GGA-PBEsol gives tetragonal MnNiZr6 [I4/mmm] a mean density of states in a window of roughly ±0.2 eV centred on EF of 1.163 states/eV per atom.
GGA-PBEsol gives InZrSc5Sn [Amm2] a mean density of states in a window of roughly ±0.2 eV centred on EF of 1.660 states/eV per atom.
DFT-LDA gives RhAgPtNiAl4 [Pmmm] a mean density of states in a window of roughly ±0.2 eV centred on EF of 0.368 states/eV per atom.
TPSS gives tetragonal Al3NbRu2 [P4/mmm] a mean density of states in a window of roughly ±0.2 eV centred on EF of 0.705 states/eV per atom.
GGA-PBEsol gives monoclinic CdNa4Sn2Zn [C2/m] a mean density of states in a window of roughly ±0.2 eV centred on EF of 0.199 states/eV per atom, a G_Hill of 14.50 GPa, a Hill-averaged Young's modulus of 35.49 GPa, a ν (Hill average) of 0.224, an aggregate compressional wave velocity VP of 3.208 km s⁻¹ and an isotropic aggregate VS of 1.914 km s⁻¹.
HSE06 hybrid DFT gives SmSnO [P4/nmm] a mean density of states in a window of roughly ±0.2 eV centred on EF of 0.210 states/eV per atom, a spin polarization near the Fermi level of 11.33 % and a largest on-site spin moment of 4.934 Bohr magnetons.
GGA-PBEsol predicts that HfNi2Si2 [I4/mmm] has a mean density of states in a window of roughly ±0.2 eV centred on EF of 0.522 states/eV per atom.
DFT-LDA predicts that NaLiRu2Se6 [C2] has a mean density of states in a window of roughly ±0.2 eV centred on EF of 0.292 states/eV per atom.
GAM gives cubic FeRu4Zr [F-43m] (with the lattice vectors of ZrFeCo4) a mean density of states in a window of roughly ±0.2 eV centred on EF of 0.920 states/eV per atom, a spin polarization near the Fermi level of -11.44 % and a largest on-site spin moment of 3.146 Bohr magnetons.
GGA-PBEsol predicts that InGa4P3Bi2 [R3m] has a mean density of states in a window of roughly ±0.2 eV centred on EF of 0.114 states/eV per atom.
HSE03+SOC gives monoclinic SSnTe [P2/m] a mean density of states in a window of roughly ±0.2 eV centred on EF of 0.115 states/eV per atom.
r2SCAN+rVV10 gives rhombohedral MoN2Nb [R-3m] (P = 6 GPa) a mean density of states in a window of roughly ±0.2 eV centred on EF of 0.654 states/eV per atom and an average band velocity magnitude at EF of 5.370 10⁵ m/s.
GGA-PBEsol gives B2 AlPd (with the lattice vectors of PdGa) a mean density of states in a window of roughly ±0.2 eV centred on EF of 0.322 states/eV per atom, an average band velocity magnitude at EF of 9.712 10⁵ m/s, a G_Hill of 51.55 GPa, a Hill-averaged Young's modulus of 139.3 GPa, an elastic tensor component C11 of 190.3 GPa and an elastic tensor component C12 of 139.3 GPa.
DFT-LDA predicts that hexagonal AlAuTi [P6_3/mmc] ((10-10)-plane biaxial strain: -1.5%) has a mean density of states in a window of roughly ±0.2 eV centred on EF of 0.905 states/eV per atom.
HSEsol gives tetragonal molybdenum monoboride [I4_1/amd] (uniaxially strained by +3% along [001]) a mean density of states in a window of roughly ±0.2 eV centred on EF of 0.263 states/eV per atom, a strain-induced change in total energy of 14.20 meV atom⁻¹ and a uniaxial stress (+ tensile, − compressive) of 14.85 GPa.
optB86b-vdW predicts that Ta5Mn4Ni [P4/mmm] (+2% biaxial strain in the (001) plane) has a mean density of states in a window of roughly ±0.2 eV centred on EF of 0.621 states/eV per atom.
r2SCAN meta-GGA gives trigonal Cl6CsTaTl [P3m1] ((0001)-plane biaxial strain: +3%) a mean density of states in a window of roughly ±0.2 eV centred on EF of 1.181 states/eV per atom, a strain-induced change in total energy of 5.334 meV atom⁻¹ and an average in-plane stress (σxx + σyy)/2 (tensile > 0) of 1.012 GPa.
r2SCAN+rVV10 predicts that rhombohedral Re2V2W [R-3m] has a mean density of states in a window of roughly ±0.2 eV centred on EF of 0.486 states/eV per atom.
DFT-LDA predicts that monoclinic Al5Co2Cu2Ir [C2/m] has a mean density of states in a window of roughly ±0.2 eV centred on EF of 0.475 states/eV per atom.
r2SCAN meta-GGA gives tetragonal CuV [P4/mmm] a mean density of states in a window of roughly ±0.2 eV centred on EF of 1.185 states/eV per atom and an average band velocity magnitude at EF of 3.798 10⁵ m/s.
r2SCAN meta-GGA predicts that Sr3Al [P4/mmm] has a mean density of states in a window of roughly ±0.2 eV centred on EF of 0.881 states/eV per atom, an average band velocity magnitude at EF of 3.752 10⁵ m/s, a G_Hill of 11.51 GPa, a Hill-averaged Young's modulus of 28.44 GPa, an elastic tensor component C11 of 36.20 GPa and an elastic tensor component C12 of 5.38 GPa.
OFR2 gives tetragonal CoLaSn6 [P4/mmm] a mean density of states in a window of roughly ±0.2 eV centred on EF of 0.802 states/eV per atom.
HSE06 hybrid DFT predicts that tetragonal AgCoCu [I4mm] (P = 8 GPa) has a mean density of states in a window of roughly ±0.2 eV centred on EF of 0.436 states/eV per atom, a spin polarization near the Fermi level of -47.08 % and a largest on-site spin moment of 2.356 Bohr magnetons.
DFT-LDA predicts that orthorhombic FeRe5 [Cmmm] has a mean density of states in a window of roughly ±0.2 eV centred on EF of 1.009 states/eV per atom, a spin polarization near the Fermi level of -4.90 % and a largest on-site spin moment of 1.000 Bohr magnetons.
GGA-PBEsol gives tetragonal Ba3LaMg4 [P4/mmm] a mean density of states in a window of roughly ±0.2 eV centred on EF of 0.889 states/eV per atom.
r2SCAN meta-GGA predicts that orthorhombic MoSi4Ta2Ti [Pmm2] (+1% strain along [010], no Poisson relaxation) has a mean density of states in a window of roughly ±0.2 eV centred on EF of 0.393 states/eV per atom, a strain-induced change in total energy of 1.734 meV atom⁻¹ and a uniaxial stress (+ tensile, − compressive) of 3.510 GPa.
DFT-LDA predicts that VBr2Cl [Ama2] has a mean density of states in a window of roughly ±0.2 eV centred on EF of 0.786 states/eV per atom, a spin polarization near the Fermi level of 78.35 % and a largest on-site spin moment of 1.497 Bohr magnetons.
vdW-DF-C09 gives trigonal S2Sn3Te4 [P3m1] a mean density of states in a window of roughly ±0.2 eV centred on EF of 0.313 states/eV per atom.
PBEsol+SOC gives tetragonal Co2IrSc [P4/mmm] (with the lattice vectors of ScIrRh2) a mean density of states in a window of roughly ±0.2 eV centred on EF of 1.508 states/eV per atom, a largest on-site spin moment of 1.469 Bohr magnetons and a magnitude of the largest atomic orbital magnetic moment of 0.110 Bohr magnetons.
optB86b-vdW predicts that hexagonal Ru2Si [P6_3/mmc] has a mean density of states in a window of roughly ±0.2 eV centred on EF of 1.345 states/eV per atom.
DFT-LDA gives orthorhombic Al2CuPd6 [Fmmm] a mean density of states in a window of roughly ±0.2 eV centred on EF of 0.344 states/eV per atom.
mBEEF predicts that cubic CaPd5 [F-43m] (with the lattice vectors of SrPd5) has a mean density of states in a window of roughly ±0.2 eV centred on EF of 0.678 states/eV per atom.